First-principles data

NbW2Si6 (C222)
functional: DFT-r2SCAN
density: 8.475 g/cm³
mean distance to the nearest neighbour: 2.546 Å
lattice constant a: 4.681 Å
lattice constant b: 8.050 Å
lattice constant c: 6.542 Å
mean distance from the W site to its 10 nearest neighbours: 2.644 Å

TiPdCu (I4mm)
functional: r2SCAN+SOC
density of states within about 0.2 eV of the Fermi level: 0.521 states/eV per atom
mean Fermi velocity: 3.323 10⁵ m/s